Computed values

LaNi3Pt2 [P6/mmm] / DFT-r2SCAN / resistivity times mean free path along worst axis: 16.7 ×10⁻¹⁶ Ω m² / spin polarisation of current: 15 %
V3Co5 [Cmmm] / DFT-r2SCAN / elastic constant (C11): 303 GPa / elastic constant (C12): 195 GPa / elastic constant (C13): 175 GPa / elastic constant (C22): 346 GPa / elastic constant (C23): 109 GPa / elastic constant (C33): 307 GPa
Y2Ir4AlGe3 [P-4m2] / DFT-r2SCAN / formation energy: -0.90 eV/atom
Na2SmBiSe4 [P2/m] / r2SCAN+rVV10 / distance to the next valence band: 0.69 eV